Calculated properties

Task: estimate the PBEsol ΔSCF on r²SCAN+rVV10 geometries result for a surface O atom (bonded to Ti; accepting an H bond from N, accepting an H bond from O; 0.3 Å below the adsorbate-free surface's top heavy atom) beside reacted Zr(NMe2)4 (turned into C8H26N4Zr (with H2 from the slab, on O)) on anatase TiO$_{2}$(001) hydroxylated to 4.7 terminal OH groups/nm² (surface coverage 0.78 nm⁻²) (remark: its lab check passed, but had no case like this; the real surface's full reconstruction is left out; other products may be lower).
Answer: core-level O 1s binding energy (from the vacuum level of the adsorbate-free surface, calibrated to one measured line) 535.14 eV and core-level O 1s binding-energy shift (relative to the substrate's own line) -0.55 eV

Task: estimate the PBEsol ΔSCF on r²SCAN+rVV10 geometries result for a surface O atom (bonded to 3 Al, and to Ti of the adsorbate; level with the adsorbate-free surface's top heavy atom; O-Al 1.80 to 2.00 Å, O-adsorbate Ti 2.17 Å) beside intact adsorbed TiI4 on clean α-Al$_{2}$O$_{3}$(0001) surface (surface coverage 0.73 nm⁻²) (remark: its lab check passed, but had no case like this; partly dissociated, with a bond stretched by over 18%; at best metastable, as a reacted form is lower).
Answer: core-level O 1s binding energy (from the vacuum level of the adsorbate-free surface, calibrated to one measured line) 536.07 eV and core-level O 1s binding-energy shift (relative to the substrate's own line) 0.60 eV

Task: estimate the r²SCAN ΔSCF on r²SCAN+rVV10 geometries result for a surface O atom (bonded to 3 Y, and to Si of the adsorbate; 0.2 Å below the adsorbate-free surface's top heavy atom) beside reacted SiMe3Cl (split into C3H9Si (on O) and Cl (on Y)) on Y$_{2}$O$_{3}$(111) (bixbyite, fluorinated, bridging F at 3.1 nm⁻²) (surface coverage 0.52 nm⁻²) (remark: its lab check passed, but had no case like this; other products may be lower).
Answer: core-level O 1s binding energy (from the vacuum level of the adsorbate-free surface, calibrated to one measured line) 535.92 eV, core-level O 1s binding-energy shift (relative to the substrate's own line) 1.94 eV, initial-state part of the O 1s shift (relative to the substrate's own line) 1.32 eV and final-state (screening) part of the O 1s shift (relative to the substrate's own line) 0.62 eV

Task: estimate the HSE06 ΔSCF on r²SCAN+rVV10 geometries result for a surface O atom (bonded to Si, and to Mg of the adsorbate; 0.3 Å below the adsorbate-free surface's top heavy atom) beside the adsorbed product of the step O-Mg(C5H5)* + O3 → O-Mg(C5H5O3)* (earlier: MgCp2 binds at O-H and loses Cp as CpH) on SiO$_{2}$(101) (α-cristobalite, single SiOH: 4.9 nm⁻²) (surface coverage 0.61 nm⁻²) (remark: its lab check passed, but had no case like this; the product may have lower forms).
Answer: core-level O 1s binding energy (from the vacuum level of the adsorbate-free surface, calibrated to one measured line) 535.68 eV and core-level O 1s binding-energy shift (relative to the substrate's own line) -2.27 eV

Q: What does PBEsol ΔSCF on r²SCAN+rVV10 geometries give for a surface O atom (bonded to H and Zn, and to Si of the adsorbate; donating an H bond to O; 0.6 Å above the adsorbate-free surface's top heavy atom) beside intact adsorbed SiHCl3 on hydroxylated (0001) slab of wurtzite ZnO (bridging OH: 5.6 nm⁻²) (surface coverage 0.92 nm⁻²) (remark: its lab check passed, but had no case like this; the slab has an unscreened polarization field; the slab's own field lowers the top's lines by roughly 0.2 eV against the substrate's; at best metastable, as a reacted form is lower; a bond of the surface opens)?
A: The core-level O 1s binding energy (from the vacuum level of the adsorbate-free surface, calibrated to one measured line) is 535.16 eV and the core-level O 1s binding-energy shift (relative to the substrate's own line) is 1.64 eV.

Q: What does r²SCAN ΔSCF on r²SCAN+rVV10 geometries give for a surface O atom (bonded to 3 Hf, and to Hf of the adsorbate; 1.0 Å below the adsorbate-free surface's top heavy atom) beside the adsorbed product of the step O-H* + O-Hf(OtBu)3* → (O)2Hf(OtBu)2* + tBuOH (earlier: Hf(OtBu)4 binds at O-H and loses OtBu as tBuOH) on OH-terminated m-HfO$_{2}$($\bar{1}$11) (terminal OH: 2.3 nm⁻², bridging OH: 2.3 nm⁻²) (surface coverage 0.76 nm⁻²) (remark: its lab check passed, but had no case like this; the product may have lower forms)?
A: The core-level O 1s binding energy (from the vacuum level of the adsorbate-free surface, calibrated to one measured line) is 535.35 eV, the core-level O 1s binding-energy shift (relative to the substrate's own line) is 0.14 eV, the initial-state part of the O 1s shift (relative to the substrate's own line) is 0.17 eV and the final-state (screening) part of the O 1s shift (relative to the substrate's own line) is -0.03 eV.

Q: What does RPBE ΔSCF on r²SCAN+rVV10 geometries give for an O atom (in C11H10Co2O5; bonded to C; O-C 1.14 Å) of the adsorbed product of the step CCTBA → CO* + C11H10Co2O5* (CCTBA dissociates at its Co-C bond) on clean Cu(111) surface (surface coverage 1.14 nm⁻²) (remark: its lab check passed, but had no case like this; the product may have lower forms; a charge-transfer final state, so the main line may lie higher)?
A: The core-level O 1s binding energy (from the Fermi level, calibrated to one measured line) is 533.04 eV.

Task: estimate the HSE06 ΔSCF on r²SCAN+rVV10 geometries result for an O atom (in HO2; bonded to H and O, and to La of the surface; donating an H bond to O) of the adsorbed product of the step OH* + H2O2 → OOH* + H2O on hydroxylated hexagonal La2O3(0001), with 10.0 OH per nm² (coverage 0.83 per nm²) (remark: its lab check passed, but had no case like this; one of several forms of this termination; the surface is metastable, as it has a lower form; the product may have lower forms; a little less sure, as it converged slowly).
Answer: core-level O 1s binding energy (from the vacuum level of the adsorbate-free surface, calibrated to one measured line) 536.46 eV

Q: What does PBEsol ΔSCF on r²SCAN+rVV10 geometries give for a surface O atom (bonded to 3 Zr, and to Si of the adsorbate; 0.8 Å below the adsorbate-free surface's top heavy atom) beside intact adsorbed Si(nPr)(OMe)3 on ($\bar{1}$11)-oriented monoclinic ZrO$_{2}$ after surface hydroxylation (4.5 × 10¹⁴ OH/cm² in bridging sites) (surface coverage 0.75 nm⁻²) (remark: its lab check passed, but had no case like this; a bond of the surface opens)?
A: The core-level O 1s binding energy (from the vacuum level of the adsorbate-free surface, calibrated to one measured line) is 535.74 eV and the core-level O 1s binding-energy shift (relative to the substrate's own line) is 0.91 eV.

Q: What does r²SCAN ΔSCF on r²SCAN+rVV10 geometries give for an O atom (in O2Ru; bonded to Ru) of reacted RuO4 (split into ClO2Ru (with Cl from the slab, on Si) and 2 × O (on Si)) on Cl-terminated Si(111) (one Cl per top-layer Si atom) (surface coverage 0.87 nm⁻²) (remark: its lab check passed, but had no case like this; other products may be lower; less sure, as electrons probably drifted into a level that the hole pulls down)?
A: The core-level O 1s binding energy (from the vacuum level of the adsorbate-free surface, calibrated to one measured line) is 536.88 eV.

Task: estimate the r²SCAN ΔSCF result for an O atom (bonded to 3 Zr at 2.00 to 2.25 Å; 1.9 Å from the defect's centre; 5.3 Å into the amorphous ZrO2 from the electrode's outer plane) at an O vacancy (4.1 Å into the amorphous ZrO2 from the electrode's outer plane) in a stack of TiN(001)/a-ZrO$_{2}$/TiN(001) stack with 5.2 extra O atoms per nm² (remark: atoms' shifts narrowly missed their lab check; one small model of the interface; includes a wider rearrangement of the stack; atoms move off their sites; a lower structure may be missing; the oxide's binding energies are probably too high).
Answer: core-level O 1s binding energy (from the Fermi level, calibrated to one measured line) 529.89 eV

Q: What does RPBE ΔSCF on r²SCAN+rVV10 geometries give for an O atom (bonded to H and O) of intact adsorbed H2O2 on clean W(110) surface (surface coverage 0.88 nm⁻²) (remark: its lab check passed, but had no case like this; at best metastable, as a reacted form is lower)?
A: The core-level O 1s binding energy (from the Fermi level, calibrated to one measured line) is 531.06 eV.

Q: What does HSE06 ΔSCF on r²SCAN+rVV10 geometries give for an O atom (in ClH2OSi; bonded to H and Si; donating an H bond to O) of the adsorbed product of the step O-SiHCl2* + H2O → O-SiHCl(OH)* + HCl (earlier: SiHCl3 binds at O-H and loses Cl as HCl) on a-InGaZnO$_{4}$ with OH coverage of 6.9 nm⁻² (surface coverage 0.86 nm⁻²) (remark: its lab check passed, but had no case like this; one small patch, and a learned potential made the glass; the surface is metastable, as it has a lower form; the product may have lower forms)?
A: The core-level O 1s binding energy (from the vacuum level of the adsorbate-free surface, calibrated to one measured line) is 536.68 eV and the core-level O 1s binding-energy shift (relative to the substrate's own line) is 2.15 eV.

Q: What does PBEsol ΔSCF on r²SCAN+rVV10 geometries give for an O atom (in C5O5W; bonded to C; O-C 1.13 Å) of the adsorbed product of the step W(CO)6 → W(CO)5* + CO* on clean Pt(111) surface (surface coverage 0.94 nm⁻²) (remark: its lab check passed, but had no case like this; the program warned about the relaxation's electronic state; the product may have lower forms; a charge-transfer final state, so the main line may lie higher)?
A: The core-level O 1s binding energy (from the Fermi level, calibrated to one measured line) is 532.65 eV.

Q: What does HSE06 ΔSCF on r²SCAN+rVV10 geometries give for a surface O atom (bonded to H and Ta, and to Al of the adsorbate; 2.2 Å below the adsorbate-free surface's top heavy atom) beside the adsorbed product of the step O-H* + AlEt3 → O-AlEt2* + C2H6 on a-Ta$_{2}$O$_{5}$ with OH coverage of 4.7 nm⁻² (surface coverage 0.79 nm⁻²) (remark: its lab check passed, but had no case like this; one small patch, and a learned potential made the glass; the surface is metastable, as it has a lower form; the product may have lower forms)?
A: The core-level O 1s binding energy (from the vacuum level of the adsorbate-free surface, calibrated to one measured line) is 536.56 eV and the core-level O 1s binding-energy shift (relative to the substrate's own line) is 1.25 eV.

Q: What does HSE06 ΔSCF on r²SCAN+rVV10 geometries give for a surface O atom (bonded to Ga, and to Mo of the adsorbate; 1.1 Å above the adsorbate-free surface's top heavy atom) beside reacted MoO2Cl2 (split into ClMoO2 (on Ga and O) and Cl (on Ga)) on bare (010)-oriented β-Ga$_{2}$O$_{3}$ surface (surface coverage 0.73 nm⁻²) (remark: its lab check passed, but had no case like this; the surface is metastable, as it has a lower form; other products may be lower)?
A: The core-level O 1s binding energy (from the vacuum level of the adsorbate-free surface, calibrated to one measured line) is 536.89 eV and the core-level O 1s binding-energy shift (relative to the substrate's own line) is 0.59 eV.

Task: estimate the r²SCAN ΔSCF on r²SCAN+rVV10 geometries result for a surface O atom (bonded to H and In, and to Ga of the adsorbate; 0.8 Å above the adsorbate-free surface's top heavy atom) beside the adsorbed product of the step O-H* + GaEt3 → O-GaEt2* + C2H6 on hydroxylated cubic bixbyite In$_{2}$O$_{3}$(111) (3.4 bridging OH/nm²) (surface coverage 0.56 nm⁻²) (remark: its lab check passed, but had no case like this; the product may have lower forms).
Answer: core-level O 1s binding energy (from the vacuum level of the adsorbate-free surface, calibrated to one measured line) 535.79 eV, core-level O 1s binding-energy shift (relative to the substrate's own line) 1.92 eV, initial-state part of the O 1s shift (relative to the substrate's own line) 0.59 eV and final-state (screening) part of the O 1s shift (relative to the substrate's own line) 1.33 eV

Task: estimate the HSE06 ΔSCF on r²SCAN+rVV10 geometries result for a surface O atom (bonded to 3 Cu, and to Si of the adsorbate; level with the adsorbate-free surface's top heavy atom) beside reacted SiHCl3 (split into Cl2HSi (on Cu and O) and Cl (on Cu)) on clean (111) surface of Cu$_{2}$O (surface coverage 0.81 nm⁻²) (remark: its lab check passed, but had no case like this; another termination may be more stable; the surface is metastable, as it has a lower form; includes a rearrangement of the slab; other products may be lower).
Answer: core-level O 1s binding energy (from the vacuum level of the adsorbate-free surface, calibrated to one measured line) 537.39 eV and core-level O 1s binding-energy shift (relative to the substrate's own line) 1.72 eV

Q: What does PBEsol ΔSCF on r²SCAN+rVV10 geometries give for a surface O atom (bonded to H and Ge, and to Al of the adsorbate; level with the adsorbate-free surface's top heavy atom) beside the adsorbed product of the step O-H* + AlMe3 → O-AlMe2* + CH4 on Ge(100)-(2×1):H,OH with one of each on every dimer and all OH along the same edge of the row (surface coverage 0.78 nm⁻²) (remark: its lab check passed, but had no case like this; the product may have lower forms)?
A: The core-level O 1s binding energy (from the vacuum level of the adsorbate-free surface, calibrated to one measured line) is 537.20 eV.

Q: What does HSE06 ΔSCF on r²SCAN+rVV10 geometries give for an O atom (bonded to C and Al; accepting an H bond from N) of intact adsorbed AlMe2(OiPr) on β-Si$_{3}$N$_{4}$(0001):F,NH (6.0 and 6.0 nm⁻²) (surface coverage 0.67 nm⁻²) (remark: its lab check passed, but had no case like this; at best metastable, as a reacted form is lower)?
A: The core-level O 1s binding energy (from the vacuum level of the adsorbate-free surface, calibrated to one measured line) is 535.74 eV.

Task: estimate the PBEsol ΔSCF on r²SCAN+rVV10 geometries result for an O atom (in ClMoO2; bonded to Mo; one of 2 alike) of the adsorbed product of the step MoO2Cl2 → MoO2Cl* + Cl* on clean Au(111) surface (surface coverage 0.86 nm⁻²) (remark: its lab check passed, but had no case like this; the real surface's full reconstruction is left out; the product may have lower forms).
Answer: core-level O 1s binding energy (from the Fermi level, calibrated to one measured line) 529.89 eV

Q: What does PBEsol ΔSCF on r²SCAN geometries give for an O atom (bonded to 2 W at 2.02 to 2.12 Å, 1 Zr at 2.17 Å and 1 La at 2.49 Å; bonded to the added La; 1.4 Å outside the electrode's outer plane that the polarization points towards) at La on Zr's site (2.7 Å into the orthorhombic Hf0.5Zr0.5O2 from the electrode's outer plane that the polarization points towards) in a stack of metal–insulator–metal stack of o-Hf$_{0.5}$Zr$_{0.5}$O$_{2}$ and two W(001) contacts, enriched in oxygen by 6.0 atoms per nm² (remark: atoms' shifts narrowly missed their lab check; one small model of the interface; the stack has a lower, rebuilt form; includes a wider rearrangement of the stack; the oxide's binding energies are probably too high)?
A: The core-level O 1s binding energy (from the Fermi level, calibrated to one measured line) is 530.79 eV.

Q: What does PBEsol ΔSCF on r²SCAN+rVV10 geometries give for an O atom (bonded to C, and to In of the surface) of intact adsorbed HCOOH on clean (110) surface of InP (surface coverage 0.68 nm⁻²) (remark: its lab check passed, but had no case like this; less sure, as electrons probably drifted into a level that the hole pulls down)?
A: The core-level O 1s binding energy (from the vacuum level of the adsorbate-free surface, calibrated to one measured line) is 537.64 eV.

Task: estimate the PBEsol ΔSCF on r²SCAN+rVV10 geometries result for a surface O atom (bonded to H and Al, and to Si of the adsorbate; donating an H bond to O; level with the adsorbate-free surface's top heavy atom) beside intact adsorbed SiH2Cl2 on AlN(10-10), with one OH on each top Al and one H on each top N (coverage 1.08 per nm²) (remark: its lab check passed, but had no case like this; the surface is metastable, as it has a lower form).
Answer: core-level O 1s binding energy (from the vacuum level of the adsorbate-free surface, calibrated to one measured line) 537.62 eV

Q: What does LAK ΔSCF on r²SCAN geometries give for an O atom (bonded to 2 Hf at 1.96 to 1.98 Å with an angle of 107°; 2.3 Å from the defect's centre; 3.4 Å into the monoclinic HfO2(001) from the electrode's outer plane) at an O vacancy (2.1 Å into the monoclinic HfO2(001) from the electrode's outer plane) in a stack of monoclinic HfO$_{2}$(001) sandwiched between TaC(001) electrodes (remark: atoms' shifts narrowly missed their lab check; one small model of the interface; the stack has a lower, rebuilt form; atoms move off their sites; the oxide's binding energies are probably too high)?
A: The core-level O 1s binding energy (from the Fermi level, calibrated to one measured line) is 530.80 eV.

Q: What does PBEsol ΔSCF on r²SCAN geometries give for an O atom (bonded to 3 Ti at 2.18 to 2.19 Å and 2 Zr at 2.27 to 2.36 Å; 2.9 Å from the defect's centre; 1.3 Å outside the electrode's outer plane that the polarization points away from) at H on O's site (1.2 Å outside the electrode's outer plane that the polarization points away from) in a stack of orthorhombic Hf$_{0.5}$Zr$_{0.5}$O$_{2}$ sandwiched between two TiN(111) electrodes with 5.6 extra O/nm² (remark: atoms' shifts narrowly missed their lab check; one small model of the interface; the oxide has a head-to-head domain wall; the oxide's binding energies are probably too high)?
A: The core-level O 1s binding energy (from the Fermi level, calibrated to one measured line) is 531.49 eV.

Task: estimate the r²SCAN ΔSCF result for an O atom (bonded to 3 Al at 1.74 to 1.93 Å; 2.8 Å from the defect's centre; 3.1 Å into the amorphous Al2O3 from the electrode's outer plane) at H on O's site (1.0 Å outside the electrode's outer plane) in a stack of amorphous Al2O3 between Mo(110) electrodes with 6.2 more O per nm² (remark: atoms' shifts narrowly missed their lab check; one small model of the interface; the stack has a lower, rebuilt form; the oxide's binding energies are probably too high).
Answer: core-level O 1s binding energy (from the Fermi level, calibrated to one measured line) 531.39 eV

Q: What does RPBE ΔSCF on r²SCAN+rVV10 geometries give for an O atom (in Cl3OW; bonded to W, and to Mo of the surface) of reacted WOCl4 (split into Cl3OW (on Mo) and Cl (on Mo)) on clean Mo(110) surface (surface coverage 0.89 nm⁻²) (remark: its lab check passed, but had no case like this; other products may be lower)?
A: The core-level O 1s binding energy (from the Fermi level, calibrated to one measured line) is 530.24 eV.

Task: estimate the RPBE ΔSCF on r²SCAN+rVV10 geometries result for an O atom (bonded to C, and to Ir of the surface) of intact adsorbed Co(CO)3(NO) on Ir(111), with a quarter layer of O in fcc hollows (2×2) (coverage 0.98 per nm²) (remark: its lab check passed, but had no case like this; partly dissociated, with a bond stretched by over 18%; at best metastable, as a reacted form is lower).
Answer: core-level O 1s binding energy (from the Fermi level, calibrated to one measured line) 530.68 eV

Q: What does RPBE ΔSCF on r²SCAN+rVV10 geometries give for an O atom (bonded to H and Si, and to Rh of the surface) of intact adsorbed SiMe3(OH) on clean Rh(111) surface (surface coverage 1.01 nm⁻²) (remark: its lab check passed, but had no case like this)?
A: The core-level O 1s binding energy (from the Fermi level, calibrated to one measured line) is 532.23 eV.

Task: estimate the LAK ΔSCF on r²SCAN geometries result for an added O atom (bonded to 2 Ti at 1.82 to 1.95 Å and 1 Ta at 2.18 Å; 1.8 Å into the amorphous Ta2O5 from the electrode's outer plane) at interstitial O (1.8 Å into the amorphous Ta2O5 from the electrode's outer plane) in a stack of TiN(001)/a-Ta$_{2}$O$_{5}$/TiN(001) stack with 5.2 extra O atoms per nm² (remark: atoms' shifts narrowly missed their lab check; one small model of the interface; includes a wider rearrangement of the stack; the oxide's binding energies are probably too high).
Answer: core-level O 1s binding energy (from the Fermi level, calibrated to one measured line) 529.84 eV